{"formula": "HgSSeZn", "sg": "R3m, #160", "xc": "r²SCAN", "shear modulus [GPa]": 21, "Young's modulus [GPa]": 56}
{"formula": "BaP2Pt6", "sg": "Pa-3, #205", "xc": "r²SCAN", "shear modulus [GPa]": 52, "Young's modulus [GPa]": 143}